DFT results

Q: What does TPSS give for intermetallic RuCoNiAl3 in P-3m1, no. 164 (P-3m1 order with 100% unlike pairs) (remark: doubtful: it includes the strain energy of another functional's geometry)?
A: The energy relative to the ordered P3m1 structure is -1.527 meV/atom.

Task: estimate the DFT (r2SCAN) result for intermetallic TaTiNb5Pd in Immm, no. 71.
Answer: longest Pd–neighbour distance in the first coordination sphere 2.823 Å

Task: estimate the DFT (r2SCAN) result for zinc copper oxide (Zn7CuO8) in P4/mmm, no. 123 (remark: doubtful: two programs disagree under PBEsol).
Answer: maximum spin magnetic moment on a single atom 0.646 μ_B

Task: estimate the hybrid DFT (HSE06) result for lanthanum aluminum silicide (La2AlSi2) in Immm, no. 71.
Answer: lowest Γ-point phonon frequency excluding acoustic modes (imaginary reported as negative) 115.7 1/cm

Task: estimate the hybrid DFT (HSE06) result for Sc2NbAs3 in I4/mmm.
Answer: calculated electronic band gap 0.00 eV

Task: estimate the hybrid DFT (HSE06) result for Ba2CaB6O12 in R-3, no. 148.
Answer: strong optical absorption onset E_onset at 10 μm⁻¹ 8.413 eV, optical reflectance for 589 nm light 5.456 %, refractive index n (λ = 589 nm) 1.609, k at 589 nm 0.000, refractive index n (λ = 193 nm) 1.772 and k at 193 nm 0.000

Q: What does DFT (r2SCAN) give for Ag5Cu4Ge2Sb in P3m1, no. 156?
A: The density of states within about 0.4 eV of the Fermi energy is 0.333 states/eV per atom.

Task: estimate the N12 result for Sc6Fe3Zn3BC2 in C2/m, no. 12.
Answer: density of states within about 0.4 eV of the Fermi energy 0.516 states/eV per atom

As measured, CdS (P63mc) has a band gap of 2.4 eV (295 K).
Task: estimate the BEEF-vdW result for cadmium sulfide (CdS) in R3m, no. 160.
Answer: calculated lowest direct bandgap 1.146 eV

Task: estimate the DFT (LDA) result for MnFe2PdPt2 in P4mm (remark: not the ground state).
Answer: density of states within about 0.2 eV of the Fermi energy 0.805 states/eV per atom, DOS spin polarization near EF -42.84 % and maximum spin magnetic moment on a single atom 3.565 μ_B

Experimentally, HgGa2Se4 (I-4) has a = 5.715, c = 10.78 Å (defect chalcopyrite, 298 K) and a density of 6.18 g/cm³ (defect chalcopyrite).
Task: estimate the DFT (r2SCAN) result for defect chalcopyrite HgGa2Se4.
Answer: lattice parameter a 5.811 Å, c 10.85 Å, D_calc 5.947 g cm⁻³, average nearest-neighbour interatomic distance 2.460 Å, minimum first-shell distance around Hg 2.677 Å and longest Hg–neighbour distance in the first coordination sphere 2.677 Å

Task: estimate the hybrid DFT (HSE06) result for titanium cobalt silicide (TiCo6Si5) in Cmmm, no. 65.
Answer: density of states within about 0.4 eV of the Fermi energy 0.158 states/eV per atom, DOS spin polarization near EF 97.26 % and maximum spin magnetic moment on a single atom 1.246 μ_B